When tetragonal Pt₁₂RhMn₃ (#123) is calculated with r²SCAN, the Vzz(Rh) is 1.54 ×10²¹ V/m² and the EFG asymmetry (Rh) is 0.00.